DFT results

We ran r²SCAN on Fe6CoNi2Si3 in Imm2 and found that its average distance d_avg from Ni to the 8 nearest atoms is 2.441 Å. When Li3Co4Ni2Ge3 in Imm2 is calculated with r²SCAN, the average distance d_avg from Ni to the 8 nearest atoms is 2.415 Å. When Sc6Ni2PdZn3 in Cmmm is calculated with PBEsol, the average distance d_avg from Ni to the 8 nearest atoms is 2.747 Å. When Fe3CoNi in Cmcm is calculated with PBEsol, the average distance d_avg from Ni to the 8 nearest atoms is 2.429 Å.